Task: estimate the CHGNet 0.3.0 (machine-learned potential) result for GeSi2O6 (C222) (+1% uniaxial strain along [010]).
Answer: strain energy 0.374 meV per atom and uniaxial stress (tension positive) 0.771 GPa

Q: What does mBJ give for Pb2HfSnO6 (I4mm) (at 4 GPa)?
A: The CBM effective mass is 0.37 m_0.

Task: estimate the rSCAN result for TaP (P-6m2).
Answer: volume 15.8 Å^3/atom

Task: estimate the PBE result for Ge2BiSb3Te8 (R3m) (+0.5% biaxial strain in the (0001) plane).
Answer: average DOS within approximately ±0.4 eV of the Fermi level 0.417 states/eV per atom, strain energy 0.336 meV per atom and mean in-plane stress (negative in compression) 0.321 GPa

Q: What does PET-OMat-S (machine-learned potential) give for TaNb2P3 (Imm2) (remark: without LO-TO splitting)?
A: The maximum zone-center phonon frequency (no LO-TO splitting) is 386 cm⁻¹.

Task: estimate the PBE result for Ti2HgC2 (P4mm) (-0.75% uniaxial strain along [110]).
Answer: average strain perpendicular to the loading direction 0.151 %

Q: What does PBEsol give for ordered Hf0.5Ti0.5WO4 (Cmmm) (+0.5% uniaxial strain along [001])?
A: The average DOS within approximately ±0.4 eV of the Fermi level is 0.410 states/eV per atom, the strain energy is 0.249 meV per atom and the uniaxial stress (tension positive) is 1.661 GPa.

Task: estimate the revPBE result for a 2D sheet of TiSSe (-1.2% uniaxial strain in its plane, at right angles to a shortest lattice vector).
Answer: average DOS within approximately ±0.2 eV of the Fermi level 0.163 states/eV per atom, strain energy 1.032 meV per atom and uniaxial stress (tension positive) -0.811 N/m

Q: What does PBEsol give for Nb2WCrN4 (Amm2)?
A: The net magnetization is 0.17 μB/atom.

Task: estimate the LDA result for NaTaN2 (R-3m) (+4.5% biaxial strain in the (0001) plane).
Answer: theoretical E_gap 1.45 eV

Q: What does HSE03 give for ordered Mg0.5Zn0.5Bi2O6 (Pm)?
A: The theoretical minimum vertical band gap is 0.785 eV.

Q: What does PBE give for Ga5InN6 (P3m1) (-0.5% biaxial strain in the (0001) plane)?
A: The directionally averaged hole effective mass (harmonic mean) is 0.495 m_0, the strain energy is 0.708 meV per atom and the mean in-plane stress (negative in compression) is -1.833 GPa.

Task: estimate the PBE result for kieserite-type MgH2SeO5 (+1.5% uniaxial strain along [010]).
Answer: strain energy 0.351 meV per atom and uniaxial stress (tension positive) 0.878 GPa

Q: What does rev-vdW-DF2 give for NiN6H12O4 (C2/m) (+3.6% uniaxial strain along [010], other dimensions held)?
A: The maximum local spin moment is 1.452 Bohr magnetons, the strain energy is 0.501 meV per atom and the uniaxial stress (tension positive) is 1.161 GPa.

Task: estimate the PBEsol result for NiCu4 (R-3m) (+2.4% uniaxial strain along [0001], other dimensions held).
Answer: mean distance to the closest neighbouring atom 2.496 Å, shortest Ni nearest-neighbour distance 2.496 Å and longest Ni bond length in the first coordination shell 2.511 Å

Task: estimate the optB86b-vdW result for ordered Hf0.5Zr0.5O2 (P-4m2).
Answer: lowest ω_opt(Γ) (< 0 if imaginary) 89.87 cm⁻¹

Q: What does HSE06@PBE give for LiCaP (P-62m)?
A: The theoretical E_gap is 2.32 eV.

Task: estimate the PBEsol result for orthorhombic BaTiO3 (+3% uniaxial strain along [010]).
Answer: longest O bond length in the first coordination shell 1.970 Å and average strain perpendicular to the loading direction -0.291 %

Q: What does PBE give for LaFeCrO4 (R3m) (on the lattice of LuFeCrO4)?
A: The mean distance to the closest neighbouring atom is 1.984 Å and the average distance from the La site to its 6 nearest neighbors is 2.314 Å.

Task: estimate the optB88-vdW result for SnSiGe2 (P-4m2) (remark: doubtful: differences from other cells or methods may come from unequal k-meshes, smearings or other settings).
Answer: Hill-averaged shear modulus G_H 37.33 GPa, modulus of elasticity (Hill average) 91.58 GPa, second-order elastic constant C11 108.5 GPa, second-order elastic constant C12 20.73 GPa, second-order elastic constant C13 37.55 GPa and second-order elastic constant C33 93.71 GPa

Task: estimate the PBEsol result for YAlO3 (I4/mcm) (at 2 GPa).
Answer: enthalpy with the R-3c phase taken as zero 18.84 meV per atom

Q: What does r2SCAN give for Mg2WGeO6 (R3)?
A: The directionally averaged hole effective mass (harmonic mean) is 1.664 m_0.

Q: What does PBEsol give for CaTaO3 (Pm-3m) (+1.5% uniaxial strain along [110], other dimensions held)?
A: The mean distance to the closest neighbouring atom is 2.164 Å, the shortest Ca nearest-neighbour distance is 2.819 Å and the longest Ca bond length in the first coordination shell is 2.861 Å.

Q: What does PBE give for MnFeCoAl (F-43m)?
A: The average DOS within approximately ±0.2 eV of the Fermi level is 0.982 states/eV per atom, the Fermi-surface average of v_F is 0.980 10⁵ m/s, the spin polarization near E_F is 96.52 % and the maximum local spin moment is 2.301 Bohr magnetons.

Q: What does MACE-MPA-0 (machine-learned potential) give for ordered FeGe0.5Si0.5 (P-6m2)?
A: The bulk modulus is 155 GPa.

Q: What does PBEsol give for Sn6C (P-31c) (on the lattice of Sn6O) (remark: doubtful)?
A: The average DOS within approximately ±0.4 eV of the Fermi level is 0.499 states/eV per atom.

Task: estimate the PBEsol result for RhNi3CuAl5 (P4mm).
Answer: average DOS within approximately ±0.2 eV of the Fermi level 0.358 states/eV per atom

Q: What does r2SCAN give for ordered Ge1.5Sn1.5N4 (P-6) (remark: without LO-TO splitting)?
A: The maximum zone-center phonon frequency (no LO-TO splitting) is 870 cm⁻¹.

Task: estimate the rev-vdW-DF2 result for ordered Sn0.5Ge0.5Te (P4/nmm).
Answer: formation energy per atom 0.03 eV/atom

Task: estimate the LDA result for AuCuSnBi (P3m1) (remark: doubtful).
Answer: Fermi-surface average of v_F 7.923 10⁵ m/s

Q: What does PBE+D3(BJ) give for HfPtSe4 (P-3m1)?
A: The volume is 22.4 Å^3/atom.

Task: estimate the PBEsol result for Ba3Ti2SnO9 (Pmm2) (+4.5% uniaxial strain along [010], other dimensions held).
Answer: mean distance to the closest neighbouring atom 2.133 Å, shortest Sn nearest-neighbour distance 2.011 Å and longest Sn bond length in the first coordination shell 2.202 Å